Calculated properties

formula & symmetry & system & theory & remark & result & expt. \\
\hline
MgNiP & P6_3/mmc & - & SevenNet-l3i5 (machine-learned potential) & - & min. optical phonon freq. at Γ (imag. as negative) 67.39 cm-1 & - \\
PtNiCu6 & P4/mmm & - & r²SCAN & - & length of lattice vector a 3.635 Å; cell parameter along the c axis 7.166 Å; theoretical density 11.14 g cm⁻³; average nearest-neighbor distance 2.514 Å & - \\
anatase hafnia & I4_1/amd & ε = +2% along [001], all other strain components zero & HSE & - & computed bandgap energy 6.14 eV & unstrained HfO2 (phase not stated): band gap 5.68 eV \\
K2Tl3InCl6 & C2 & keeping the K2Tl3InBr6 lattice & HSE & - & computed bandgap energy 3.81 eV & - \\
CdAgGaSe2S & P1 & - & HSE & - & cell volume per atom 25.3 Å^3/atom & - \\
Zn3Se2Te & C222 & - & Stillinger-Weber (force field) & - & GH 32.66 GPa; modulus of elasticity (Hill average) 85.32 GPa; Poisson's ratio (Voigt–Reuss–Hill average) 0.306; longitudinal sound velocity vl (polycrystalline) 4.660 km/s; transverse wave speed cT in a polycrystalline solid 2.462 km/s; Debye temperature from elastic constants 281.2 K & - \\
SiGe3 & R3m & +1.5% biaxial strain in the (0001) plane & Tersoff (force field) & without LO-TO splitting & highest Γ-point phonon frequency 428 cm-1 & - \\
Sc3BiSeTe5 & Cm & under biaxial strain of +2% in the (100) plane, other dimensions fixed & HSE & - & computed smallest direct gap 1.435 eV & - \\
D019 Ni3Sn & - & ε_biax = +0.8% in the (10-10) plane & SevenNet-l3i5 (machine-learned potential) & - & strain energy Es 1.082 meV per atom; mean in-plane normal stress in the tension-positive convention 1.658 GPa & - \\
Ti4In3 & P6/mmm & - & HSE & - & min. optical phonon freq. at Γ (imag. as negative) 60.14 cm-1 & - \\
Ta5Mo3 & P4/mmm & - & GGA-PBEsol & - & min. optical phonon freq. at Γ (imag. as negative) 38.14 cm-1; phonon contribution to the basal-plane electrical resistivity at 300 K 7.941 μΩ cm; ρc (phonon-limited, 300 K) 12.98 μΩ cm; electron-phonon coupling parameter 0.566; electron mean free path λ (300 K) 8.750 nm & - \\
Ag4Cu & I4/mmm & - & GGA-PBEsol & - & min. optical phonon freq. at Γ (imag. as negative) 71.74 cm-1 & - \\
ZrPtAg & I4mm & - & GGA-PBEsol & - & bulk modulus B 164 GPa & - \\
AlGa3P2AsSb & Pmm2 & - & HSE & - & theoretical density 4.469 g cm⁻³; average nearest-neighbor distance 2.433 Å; length of lattice vector a 4.019 Å; b lattice parameter 8.046 Å; cell parameter along the c axis 5.685 Å; avg. distance from Ga to its 4 NNs 2.475 Å & - \\
Pb2CaSbBr2Cl & P4/mmm & - & MS1 & - & electronic density of states near the Fermi level (within about 0.2 eV) 0.133 states/eV per atom & - \\
CsScS2 & P6_3/mmc & - & r²SCAN & - & length of lattice vector a 3.884 Å; cell parameter along the c axis 15.91 Å; theoretical density 3.867 g cm⁻³; average nearest-neighbor distance 2.833 Å & - \\